First-principles data

[r²SCAN] Zn2InGa9 (P6/mmm): resistivity times mean free path along worst axis = 9.89 ×10⁻¹⁶ Ω m²